Calculated properties

We ran BEEF-vdW on MnFe3PdPt5 (space group Pmm2) (remark: not the ground state) and found that its total magnetic moment per atom is 1.51 μ_B/atom. When VPt3Se6Te2 (space group P3m1, #156) (ε_[11-20] = -2%, uniaxial) is calculated with rev-vdW-DF2, the total magnetic moment per atom is 0.13 μ_B/atom. When MgFe3O4 (space group Pm-3m, #221) (↑↑ spin arrangement) is calculated with WC, the total magnetic moment per atom is 1.50 μ_B/atom. When ZrVSe4 (space group P2/m, #10) is calculated with vdW-DF-C09, the total magnetic moment per atom is 0.19 μ_B/atom. We ran PBEsol on Lu2IrCo (space group P4/mmm, #123) (P = 10 GPa) and found that its total magnetic moment per atom is 0.06 μ_B/atom. When ScTi2VO6 (space group R3, #146) (R3-ordered, unlike-pair fraction 25%) is calculated with PBEsol, the total magnetic moment per atom is 0.20 μ_B/atom. When CrGa (space group I41/amd, #141) is calculated with TASK (remark: not the ground state), the total magnetic moment per atom is 1.65 μ_B/atom. When NaLi4CrO4 (space group Pmmn) is calculated with PBE+U, the total magnetic moment per atom is 0.30 μ_B/atom. When TiHg (space group P4/nmm, #129) is calculated with MN15-L, the total magnetic moment per atom is 1.12 μ_B/atom. We ran r2SCAN on FePt8 (space group I4/mmm) and found that its total magnetic moment per atom is 0.64 μ_B/atom. We ran r2SCAN on La2Rh4FeSb3 (space group P-4m2, #115) and found that its total magnetic moment per atom is 0.28 μ_B/atom. We ran PBEsol on Co2Ir3Al4 (space group Pmmm, #47) (120° spin spiral) and found that its total magnetic moment per atom is 0.00 μ_B/atom.